* Al4 Pt4 Ta3 V1 in P$\bar{4}$3m: PBEsol (remark: doubtful: the gap is so narrow that the bands may be inverted) mean electron effective mass 0.12 m_e
* Ag3 Li1 Se4 Ti1 in P$\bar{4}$3m: r2SCAN density 5.001 g/cm³, mean distance to the nearest neighbour 2.558 Å, lattice constant a 6.132 Å, mean distance from the Ti site to its 4 nearest neighbours 2.476 Å
* As2 W1 in C2/m, +3% uniaxial strain along [010]: r2SCAN density of states within about 0.2 eV of the Fermi level 0.413 states/eV per atom, energy relative to the unstrained cell 8.531 meV/atom, uniaxial stress, positive in tension 4.901 GPa
* Be1 Bi1 Ca2 Sb1 in Cmc2$_{1}$: PBEsol formation energy -0.63 eV/atom